At the HSE level, the (0001) RhCu3Ga3 surface (P63/m) (10.3 Å thin film) (remark: doubtful: it includes the strain energy of another functional's geometry) shows a surface formation energy of 1.01 J/m2.